Calculated properties

MgSc₃FeCo (space group I4/mmm) by r2SCAN meta-GGA (remark: doubtful: the cells may be in different spin or electronic states, so their differences needn't come from the stated change) → volume per atom 17.8 Å³/atom
NiGe2 (space group Fm-3m) by optPBE-vdW → maximum zone-centre phonon frequency ω_max of the modelled cell 214.9 cm⁻¹